DFT results

Ti3CBi in Cmcm by r²SCAN -> net moment 0.00 μB per atom
W4MoO12 in C2/m by r²SCAN -> energy of formation -2.10 eV per atom
BiRbO2 in C2/c by HSE06 -> theoretical least direct gap 3.06 eV
MnCuRbSe2 in I-4m2 by r²SCAN -> energy of formation -0.96 eV per atom
ZnFeMn6N2 in P4/mmm by PBEsol+DMFT at 600 K with a fixed double counting, paramagnetic -> paramagnet's gap by DMFT 0.0 eV, largest instantaneous local moment along one axis by DMFT 3.93 μB, paramagnet's largest lasting local moment along one axis by DMFT 3.81 μB
Zn2MgS3 in Cmc21 by HSE06 -> theoretical band gap 3.88 eV
LaKTe2 in R-3m by r²SCAN -> net moment 0.00 μB per atom
zinc-blende boron phosphide in F-43m by G0W0 with the Wannier-Mott model (from r2SCAN) (remark: with the binding by the Wannier-Mott model) -> energy of the lowest direct exciton by G0W0 and the Bethe-Salpeter equation 4.49 eV
silicon monoselenide (SiSe) in Cmc21 by r²SCAN -> energy of formation -0.34 eV per atom
magnesium nickel hydride (Mg2NiH4) in Imm2 by HSE06 -> theoretical least direct gap 2.81 eV [observed: Mg2NiH4 (low-temperature monoclinic, C2/c): band gap = 1.68 eV (powder, resistivity and reflection)]
gallium vanadate (GaVO4) in P-1 by r²SCAN -> net moment 0.00 μB per atom
Mn4Zr2P3 in Amm2, double counting: fixed, bands: r2scan, kelvin: 600 by r2SCAN+DMFT at 600 K with a fixed double counting -> magnetic ions' share of the states at the poorer edge of the gap by DMFT, taken as 0 if there is no gap or a wide band sets it 0.00 %
Zr2Sr3O7 in I4/mmm by r²SCAN -> net moment 0.00 μB per atom
(010) Li2KAs surface in Pmmn by r²SCAN -> surface energy 0.43 J/m²
AlGaCdSe4 in I-4 by a photovoltaic cell's simulation (drift-diffusion, with HSE06's gap and AMSET on r2SCAN's bands) -> cell efficiency in sunlight 8.26 %, fill factor in sunlight 86 %, short-circuit current per watt in sunlight 53 mA/W, open-circuit voltage in sunlight 1.81 V
Sr2Fe4GeP3 in Amm2, (001) surface by r²SCAN -> surface energy 0.79 J/m²